Computed values

Within PET-OMat-S (machine-learned potential), TlCl (Fm-3m, #225) is found to have a bulk modulus of 19 GPa. In experiments on TlCl (Pm-3m), the bulk modulus is 24 GPa (adiabatic). Within PET-MAD-S 1.6 (machine-learned potential), NaCl-type ScC is found to have a bulk modulus of 159 GPa. InAuSb2 (P3m1, #156) was studied in DFT-PBE, where its bulk modulus equals 42 GPa. HgZnSSe (Pmm2, #25) (at the lattice parameters of CdZnSSe) was studied in MACE-MPA-0 (machine-learned potential), where its bulk modulus equals 56 GPa. Within PET-MAD-S 1.6 (machine-learned potential), Sc2InAl3N6 (Amm2) is found to have a bulk modulus of 215 GPa. Within DFT-PBEsol, InGaN2 (P4/mmm) (on the lattice of InScN2) is found to have a bulk modulus of 139 GPa. cuprite (Cu2O) was studied in DFT-PBEsol (remark: doubtful), where its bulk modulus equals 149 GPa. In experiments on Cu2O (Pn-3m), the bulk modulus is 105 GPa. Within GFN1-xTB (tight binding), InGaP2 (P-4m2, #115) is found to have a bulk modulus of 72 GPa. Within MACE-MPA-0 (machine-learned potential), ZrW (Cmmm) is found to have a bulk modulus of 192 GPa. Within DFT-PBE, CdZnSe2 (P3m1, #156) is found to have a bulk modulus of 49 GPa. vacancy-ordered double perovskite Cs2WCl6 (Fm-3m, #225) was studied in MACE-MPA-0 (machine-learned potential), where its bulk modulus equals 6 GPa. Within PET-OMat-S (machine-learned potential), CrTi6C4Ge (P-6m2, #187) is found to have a bulk modulus of 192 GPa. K3As (P6_3/mmc, #194) was studied in PET-OMAD-S+D3(BJ) (machine-learned potential), where its bulk modulus equals 16 GPa. Within PET-MAD-S 1.6 (machine-learned potential), CaMgNF (I-4m2, #119) is found to have a bulk modulus of 88 GPa. LiMgH2 (P4/mmm, #123) (at a pressure of 10 GPa) was studied in DFT-PBEsol, where its bulk modulus equals 68 GPa. ZrNbC (P2/m, #10) was studied in PET-OMat-S (machine-learned potential), where its bulk modulus equals 159 GPa.